DFT results

Cd6ZnSeTe6 in Cm by MS2 (remark: doubtful: it includes the strain energy of another functional's geometry) → energy of formation -0.42 eV/atom
LiFeN in P6_3mc, hexagonal, -1.5% strain applied along the [0001] axis by MACE-MPA-0 (machine-learned potential) (remark: doubtful: it relaxed to a cell whose proportions differ from the given one's by over 8%; without LO-TO splitting) → top optical phonon 440 cm-1
Mg3BiPAs2 in P-6m2, hexagonal by PBEsol → lattice constant a 4.662 Å, lattice constant c 10.87 Å, density 3.755 g/cm³, mean distance to the nearest neighbour 2.563 Å
Mn2PBr in P3m1, trigonal, at the lattice parameters of Mn2PI by rVV10 → net moment 0.04 μB/atom
low-temperature 4H-SrMnO3 by PBEsol (remark: not the ground state) → longest distance from O to its first shell of neighbours 1.952 Å
InGa3P2As2 in Pmm2, orthorhombic, -0.5% equibiaxial strain in (001) by MACE-MPA-0 (machine-learned potential) → volume 23.5 Å³/atom
K2Hg3Pb2S8 in C2, monoclinic by rev-vdW-DF2 → hole mass (harmonic mean over directions) 0.928 m_e
SrVAs2 in P21/c by r2SCAN → density 4.355 g/cm³, mean distance to the nearest neighbour 2.557 Å, lattice constant a 6.821 Å, lattice constant b 8.843 Å, lattice constant c 7.751 Å, β of the conventional cell 109.8 °
BaSrTi2O6 in Pm, monoclinic, -1.6% equibiaxial strain in (100) by PBEsol → mean electron mass 0.56 m_e
tetragonal K2SnBr6, ε = +2% along [100], all other strain components zero by MACE-MPA-0 (machine-learned potential) → energy relative to the unstrained cell 0.509 meV/atom, uniaxial stress, positive in tension 0.216 GPa
O3-NaScO2 in R-3m, rhombohedral by MACE-MPA-0 (machine-learned potential) (remark: without LO-TO splitting) → top optical phonon 508 cm-1
YScN2 in P4/mmm, tetragonal by HSE06 → computed band gap 0.96 eV
InGaN2 in P3m1, trigonal, +0.75% equibiaxial strain in (0001) by PET-OMAD-S (machine-learned potential) → volume 13.6 Å³/atom
Mo2S3Te in P3m1, trigonal, +0.75% strain applied along the [0001] axis by PBE+D3(BJ) → computed band gap 0.35 eV
RuCo2NiSi8 in R3m, at 2.5 GPa by PBEsol → density of states within about 0.4 eV of the Fermi level 0.310 states/eV per atom
Ni5AuZn6 in Pmmm, orthorhombic by PBEsol → density of states within about 0.4 eV of the Fermi level 0.346 states/eV per atom, shear modulus (Hill average) 64.84 GPa, Young's modulus (Hill average) 172.3 GPa